Computed values

Task: estimate the harmonic transition-state theory on RPBE//rev-vdW-DF2 result for the elementary step Al(N(CH₃)₂)2(a) + CuCl(a) → Al(N(CH₃)₂)2Cl(a) + Cu(a) on Al/Cu-terminated η2-CuAl (001) (axes b < c < a).
Answer: log10 of the forward rate constant in s⁻¹ (200 °C, per site at unit coverages) 1.0, log10 of the forward rate constant in s⁻¹ (300 °C, per site at unit coverages) 3.1, log10 of the forward rate constant in s⁻¹ (400 °C, per site at unit coverages) 4.5 and log10 of the backward rate constant in s⁻¹ (300 °C, per site at unit coverages) 4.0